OH-terminated α-cristobalite SiO<sub>2</sub>(101), 4.9 single SiOH/nm², reaction O-Hf(C5H5)(NMe2)2* + NH2 → O-Hf(C5H5)(NMe2)(NMeCH2)* + NH3 (hydrogen abstraction by a radical; following O-H* + HfCp(NMe2)3 → O-Hf(C5H5)(NMe2)2* + HNMe2; the grafted Hf is bonded to one O of the surface), A = 1.63 nm² per surface cell
functional: RPBE//r²SCAN+rVV10
remark: not checked against measurements; depends on whether the radical takes a hydrogen bond
E<sub>a</sub> from the adsorbed state: -0.02 eV
E<sub>TS</sub> relative to separated reactants: 0.01 eV
reverse reaction barrier relative to the adsorbed product state: 0.77 eV
energetic span δE, max(E<sub>j</sub> − E<sub>i</sub>) with state j after state i, desorption included: 0.02 eV

hydroxylated m-HfO<sub>2</sub>(-111) (2.3 terminal OH/nm², 2.3 bridging OH/nm², 2.3 H<sub>2</sub>O/nm²), etch step *Hf + *OH + HF(g) + HF(g) → *Hf-F + HF(g) + H2O(g) (HF turning OH into H2O, with a second HF as the proton's relay), surface area of 1.31 nm² per cell
functional: r²SCAN+rVV10
remark: not checked against measurements; a barrierless path may exist; a higher saddle may lie on the way; a lower path may exist; the saddle covers only a later part of the step
activation barrier relative to the initial state: 0.04 eV
transition state energy with respect to the separated reactants: -2.41 eV